First-principles data

orthorhombic Co5Ir7 [Cmmm] by PET-OMat-S (machine-learned potential) -> energy of formation 0.03 eV/atom
Ga2S2Te [Cc] by r2SCAN+D4 -> energy of formation -0.69 eV/atom
Si4CSnGe2 [Cm] by DFT-r2SCAN -> energy of formation 0.34 eV/atom
tetragonal ZrPbO4 [I4_1/a] by SOGGA (remark: doubtful: it includes the strain energy of another functional's geometry) -> energy of formation -2.16 eV/atom